First-principles data

aqueous [Mn(C3H4N2)(OH)(H2O)4]⁺ (octahedral, sextet, ligand bound by 1 ring N, protonated at ring N; ligand, in any protonation state: pyrazole) was studied in B3LYP-D4/C-PCM with 12 explicit outer waters, where its mean coordination bond length ⟨Mn–N(ring)⟩ equals 2.238 angstrom, its mean Mn–O(hydroxo) distance equals 2.118 angstrom, its mean manganese–oxygen distance for inner-sphere water ligands equals 2.275 angstrom, its number of H-bonds donated to outer-shell waters equals 10 and its number of solute–outer water hydrogen bonds with the solute as acceptor equals 5.